DFT results

According to ωB97M-V//ωB97X-D3(BJ), the gas-phase ion-pair formation e⁻ + Pt(NH2)(acac) → Pt(acac)⁺ + NH2⁻ + e⁻ (acac: acetylacetonato) (remark: not checked against measurements) has a thermochemical threshold energy at 0 K of 9.89 eV.
At the RPBE at r2SCAN's lattice level, C on O's site next to Mg on Hf's site in HfO2 (Pca21) (charge +2, at a 3-fold site of O, C1 symmetry, local vibrational mode: the 3rd highest of 3) (remark: its lab check passed, but had no case like this; may lie within the host's longitudinal optical band) shows a harmonic wavenumber of 786 cm-1.